Simulation summary

## Mn3WO6 (R-3, rhombohedral)
r²SCAN+U results
magnetisation with non-collinear order allowed: 0.00 T
energy of the FM state above the lowest magnetic order (collinear or noncollinear): 14 meV per magnetic atom